## trigonal Ag$_2$MgBaAs$_2$O$_8$ (#147)
LDA results
computed band gap: 1.69 eV

## tetragonal ordered Si$_{0.5}$Sn$_{0.5}$ (#82), -0.8% isotropic strain within the (001) plane
HSE06 results
computed band gap: 0.94 eV